Relaxed structures from a DFT study of an adlayer of CO on Si/Ti-terminated Ti5Si3(0001)

They can include metastable forms and reference structures, such as a clean host or a free molecule. Learned potentials proposed many of the starting structures, and made any amorphous part.

A slab (C22O22Si36Ti54, net moment 1.1 μB), relaxed in rev-vdW-DF2 with the first 48 atoms held:
134
Lattice="12.894 0 0 -6.447 11.1665 0 0 0 25" pbc="T T F"
Si 6.447 0.807 6
Si 2.525 1.458 6
Si 10.369 1.458 6
Ti 0 1.858 6
Ti 4.838 2.793 6
Ti 8.056 2.793 6
Si 0 4.529 6
Si 3.922 5.18 6
Si 8.972 5.18 6
Ti 6.447 5.58 6
Ti -1.609 6.515 6
Ti 1.609 6.515 6
Si 6.447 8.251 6
Si -2.525 8.902 6
Si 2.525 8.902 6
Ti 0 9.303 6
Ti -4.838 10.237 6
Ti 4.838 10.237 6
Ti 4.298 0 7.276
Ti 8.596 0 7.276
Ti -2.149 3.722 7.276
Ti 2.149 3.722 7.276
Ti -4.298 7.444 7.276
Ti 4.298 7.444 7.276
Ti 1.609 0.929 8.552
Ti 11.285 0.929 8.552
Ti 6.447 1.864 8.552
Si 3.922 2.264 8.552
Si 8.972 2.264 8.552
Si 0 2.915 8.552
Ti 4.838 4.651 8.552
Ti 8.056 4.651 8.552
Ti 0 5.586 8.552
Si -2.525 5.987 8.552
Si 2.525 5.987 8.552
Si 6.447 6.637 8.552
Ti -1.609 8.373 8.552
Ti 1.609 8.373 8.552
Ti 6.447 9.308 8.552
Si -3.922 9.709 8.552
Si 3.922 9.709 8.552
Si 0 10.36 8.552
Ti 4.298 0 9.829
Ti 8.596 0 9.829
Ti -2.149 3.722 9.829
Ti 2.149 3.722 9.829
Ti -4.298 7.444 9.829
Ti 4.298 7.444 9.829
Ti 0.042 1.779 10.94
Si 10.379 1.454 11.048
Ti 4.873 2.78 11.019
Ti 8.036 2.811 11.047
Ti -1.596 6.501 11.017
Ti 0.02 9.273 11.003
Ti 4.864 10.246 11.028
Si 6.483 0.759 11.123
Si 3.921 5.172 11.072
Si 8.994 5.202 11.106
Ti 6.453 5.579 11.071
Ti 1.577 6.529 11.085
Si 6.438 8.233 11.093
Ti -4.811 10.255 11.052
Si 2.576 1.505 11.223
Si -0.016 4.463 11.201
Si -2.543 8.886 11.151
Si 2.578 8.936 11.176
Ti -2.098 11.155 12.395
Ti 8.707 0.188 12.518
Ti 10.635 3.585 12.48
Ti 4.246 7.326 12.506
Ti 8.471 7.422 12.49
Ti 2.18 3.878 12.624
Si 0.099 2.699 13.222
Si -2.656 5.915 13.396
Si -3.742 9.656 13.448
Si 3.954 9.723 13.413
Si 0.063 10.33 13.365
Si 3.865 2.199 13.475
Ti 4.968 4.545 13.536
Ti 7.914 4.741 13.471
Ti 6.54 9.371 13.516
Ti -1.427 8.209 13.626
Ti 6.364 1.704 13.726
Ti 1.709 8.446 13.701
Ti 11.301 0.926 13.906
Si 8.855 2.379 13.901
Si 6.293 6.802 13.871
Ti 1.694 0.817 14.005
Si 2.517 6.008 14.009
C -1.499 3.085 14.282
C 1.391 3.885 14.439
Ti -0.44 5.086 14.373
C 0.275 7.18 14.526
C 6.613 3.363 14.577
C 7.865 8.389 14.692
C 3.31 8.115 14.885
C 7.331 0.684 15.141
C -1.299 9.684 15.054
O 6.588 4.445 15.199
C 8.846 5.246 15.21
O 11.218 2.42 15.395
C 4.231 4.477 15.478
C -2.039 7.625 15.518
C 6.152 9.527 15.529
C -4.136 10.773 15.537
C 0.435 0.942 15.636
C 5.507 1.736 15.578
C 2.522 1.814 15.568
O 0.96 3.971 15.615
C 4.077 11.134 15.572
O 0.282 6.503 15.661
O -4.558 7.932 15.691
C 1.353 8.944 15.681
C 9.144 2.534 15.802
O 4.003 7.947 15.84
C 6.165 6.709 15.851
C 2.043 6.054 16.003
O -1.312 10.249 16.075
O 7.733 0.273 16.157
O 9.072 5.419 16.335
C -1.235 4.76 16.398
O 2.763 2.216 16.623
O 4.137 4.403 16.62
O -3.884 10.294 16.563
O 3.739 10.769 16.607
O 0.099 1.045 16.742
O 5.311 1.852 16.709
O -2.118 7.473 16.654
O 6.146 9.474 16.683
O 1.204 8.903 16.818
O 8.976 2.69 16.925
O 6.126 6.519 16.97
O 2.304 6.176 17.115
O -1.325 4.582 17.514

A slab (C22O22Si36Ti54, net moment 1 μB), relaxed in rev-vdW-DF2 with the first 48 atoms held:
134
Lattice="12.894 0 0 -6.447 11.1665 0 0 0 25" pbc="T T F"
Si 6.447 0.807 6
Si 2.525 1.458 6
Si 10.369 1.458 6
Ti 0 1.858 6
Ti 4.838 2.793 6
Ti 8.056 2.793 6
Si 0 4.529 6
Si 3.922 5.18 6
Si 8.972 5.18 6
Ti 6.447 5.58 6
Ti -1.609 6.515 6
Ti 1.609 6.515 6
Si 6.447 8.251 6
Si -2.525 8.902 6
Si 2.525 8.902 6
Ti 0 9.303 6
Ti -4.838 10.237 6
Ti 4.838 10.237 6
Ti 4.298 0 7.276
Ti 8.596 0 7.276
Ti -2.149 3.722 7.276
Ti 2.149 3.722 7.276
Ti -4.298 7.444 7.276
Ti 4.298 7.444 7.276
Ti 1.609 0.929 8.552
Ti 11.285 0.929 8.552
Ti 6.447 1.864 8.552
Si 3.922 2.264 8.552
Si 8.972 2.264 8.552
Si 0 2.915 8.552
Ti 4.838 4.651 8.552
Ti 8.056 4.651 8.552
Ti 0 5.586 8.552
Si -2.525 5.987 8.552
Si 2.525 5.987 8.552
Si 6.447 6.637 8.552
Ti -1.609 8.373 8.552
Ti 1.609 8.373 8.552
Ti 6.447 9.308 8.552
Si -3.922 9.709 8.552
Si 3.922 9.709 8.552
Si 0 10.36 8.552
Ti 4.298 0 9.829
Ti 8.596 0 9.829
Ti -2.149 3.722 9.829
Ti 2.149 3.722 9.829
Ti -4.298 7.444 9.829
Ti 4.298 7.444 9.829
Ti 0.029 1.729 10.884
Ti 4.853 2.782 11.038
Ti -4.85 10.273 11.041
Ti 4.877 10.261 11.036
Si 6.473 0.762 11.128
Si 2.576 1.482 11.105
Si 10.361 1.465 11.067
Ti 8.063 2.806 11.089
Si -0.015 4.408 11.121
Si 9.001 5.223 11.142
Ti 6.447 5.587 11.103
Ti -1.551 6.523 11.085
Ti 1.563 6.523 11.088
Si 6.456 8.241 11.074
Si -2.599 8.931 11.111
Si 2.623 8.971 11.143
Ti 0.015 9.253 11.095
Si 3.891 5.189 11.153
C 0.021 7.434 12.325
Ti 4.308 0.022 12.423
Ti 8.684 0.123 12.501
Ti 10.701 3.635 12.491
Ti 2.115 3.656 12.523
Ti 4.361 7.446 12.469
Ti 8.516 7.48 12.528
Si -0.009 2.543 13.152
Si 3.901 9.715 13.447
Si 0.049 10.404 13.419
Ti 4.95 4.602 13.531
Ti 7.937 4.759 13.538
Si -2.619 5.918 13.471
Si 2.637 5.882 13.467
Ti 6.475 9.412 13.518
Si -3.87 9.796 13.494
Si 3.91 2.226 13.556
Ti -1.603 8.41 13.595
Ti 1.642 8.375 13.587
Ti 6.398 1.777 13.711
O -0.004 7.178 13.74
Si 8.924 2.336 13.835
Si 6.326 6.815 13.903
Ti 11.244 0.864 13.951
Ti 1.66 0.953 14.263
C -1.617 3.054 14.285
Ti 0.025 5.201 14.269
C 1.341 3.397 14.359
C 6.564 3.432 14.584
C 7.851 8.457 14.686
C 3.095 7.876 14.928
C -1.517 9.909 14.978
C 7.257 0.752 15.203
O 6.475 4.502 15.217
C 3.939 4.729 15.328
C 8.789 5.343 15.306
O 11.229 2.494 15.426
C 5.511 1.968 15.528
O 0.932 3.796 15.504
C 1.125 8.942 15.508
C 5.998 9.5 15.505
C -1.986 7.779 15.571
C 3.956 11.129 15.621
C 9.086 2.614 15.744
O -4.591 8.002 15.701
C -4.286 10.793 15.744
C 0.321 0.965 15.853
C 2.533 1.821 15.915
C 1.028 6.087 15.938
C 6.181 6.738 15.884
O 3.72 7.701 15.909
C -1.105 5.049 16.015
O -1.557 10.529 15.974
O 7.598 0.363 16.246
O 3.589 4.766 16.426
O 8.985 5.565 16.427
O 5.302 2.181 16.65
O 0.881 9.03 16.627
O 3.574 10.738 16.631
O -2.002 7.647 16.711
O 5.923 9.397 16.656
O -4.091 10.249 16.746
O -0.066 0.994 16.944
O 8.865 2.766 16.859
O 2.761 2.211 16.969
O 1.429 6.315 16.986
O 6.059 6.536 16.995
O -1.459 4.827 17.078
